At the HSE03+SOC level, Nb2NiPt in Pmm2 (at 2 GPa) shows a DOS within ~0.2 eV of E<sub>F</sub> of 0.797 states/eV per atom and a Fermi velocity averaged over the Fermi surface of 3.731 10⁵ m/s.